{"formula": "LiIn3", "sg": "Pm-3m", "xc": "PBE", "Voigt–Reuss–Hill shear modulus [GPa]": 10.13, "VRH Young's modulus [GPa]": 27.55, "elastic stiffness c11 [GPa]": 47.39, "elastic stiffness c12 [GPa]": 25.56, "elastic stiffness c44 [GPa]": 9.64, "ν_VRH": 0.360}
{"formula": "CuAl3", "sg": "R-3m", "xc": "PBE", "density of states N(E) averaged over approximately E_F ± 0.2 eV [states/eV per atom]": 0.412, "average v_F [10⁵ m/s]": 9.195}